DFT results

zinc thallium germanide ZnTlGe (No. 186), at the lattice parameters of LiTlGe | PW91 | density of states within about 0.2 eV of the Fermi level: 0.442 states/eV per atom
scandium tantalum cadmium arsenide ScTaCd₂As₂ (No. 22) | PBE+SOC (remark: doubtful: it includes the strain energy of another functional's geometry) | formation energy: -0.05 eV/atom